Calculated properties

Task: estimate the HSE06 result for an As dangling bond (backed by two Ga and one In) with added OH near the interface of Al2O3 on In0.5Ga0.5As(110) (1.0-Å depth in In0.5Ga0.5As relative to interface 2, where the lower (110) face of In0.5Ga0.5As meets Al2O3) (remark: one site in one model; shallow levels aren't counted; a lower structure may be missing; the passivant also bonds to other atoms).
Answer: stable charge across the gap of In0.5Ga0.5As 0.00 e